Calculations on Mo1 Nb1 Se8 Ti2 (space group Cm) with MS1 yield a N(E) within ~0.4 eV of EF of 0.439 states/eV per atom, a spin polarisation in the vicinity of the Fermi level of 21.15 % and a largest on-site spin moment of 0.467 μB.
Calculations on ordered Mn₃Al₀.₅Ga₀.₅ (space group P4̄m2) (using the V₆AlGa cell parameters) with PBEsol (remark: doubtful) yield a N(E) within ~0.4 eV of EF of 1.364 states/eV per atom, a spin polarisation in the vicinity of the Fermi level of 2.37 % and a largest on-site spin moment of 2.545 μB.
With MS0, we obtain for Ru4 Si6 Y1 (space group I4̄2m) a N(E) within ~0.4 eV of EF of 0.370 states/eV per atom.
With LDA, we obtain for C1 Mo1 (space group P6₃/mmc) a N(E) within ~0.4 eV of EF of 0.360 states/eV per atom.
With LDA, we obtain for Ag1 Au1 S8 V4 (space group Cm) (external pressure of 4.5 GPa) a N(E) within ~0.4 eV of EF of 0.571 states/eV per atom.
With mTASK, we obtain for Ir4 Mg2 Si4 Sr1 (space group I4̄2m) (-2% uniaxial deformation along [100]) a N(E) within ~0.4 eV of EF of 0.341 states/eV per atom.
In the lab, O3 Ti2 (α-Al2O3 type, R-3c) shows a shear modulus of 93.92 GPa (300 K, Hill average of single-crystal constants, ultrasonic pulse). Calculations on O3 Ti2 (space group Ia3̄) with PBEsol yield a N(E) within ~0.4 eV of EF of 0.724 states/eV per atom, a spin polarisation in the vicinity of the Fermi level of 44.67 %, a shear modulus (VRH average) of 62.59 GPa, an isotropic Young's modulus in the Voigt–Reuss–Hill (VRH) scheme of 170.5 GPa, a second-order elastic constant C11 of 284.8 GPa and a second-order elastic constant C12 of 166.9 GPa.
With vdW-DF, we obtain for Ga1 Mn2 Pd8 (space group C2/m) (remark: not the ground state) a N(E) within ~0.4 eV of EF of 0.593 states/eV per atom, a spin polarisation in the vicinity of the Fermi level of 3.84 % and a largest on-site spin moment of 3.833 μB.